[r2SCAN+rVV10] LaAlO₃ glass, reaction La-O + NH3 → La-NH2 + H-O of one molecule with one La-O bond, at one 2.79 Å bond picked for a low transition state, with the attacked La bonded to 6 O, and the leaving O to 4 La at angles of 87°, 127° and 130° to the bond, with the molecule beside it, before it reacts (remark: a learned potential made the glass; other bonds change too): distance from the attacked La to the leaving O = 3.11 Å, distance from the attacked La to the molecule's N = 3.21 Å, distance from the molecule's N to the transferred H = 1.03 Å, distance from the leaving O to the transferred H = 2.46 Å